Computed values

| Crystal | Space group | Method | Calculated bandgap [eV] |
|---|---|---|---|
| NaBiHf2O6 | R3 | r²SCAN+D3(BJ)-ATM | 3.72 |
| LiInSSe | I212121 | hybrid DFT (HSE06) | 2.91 |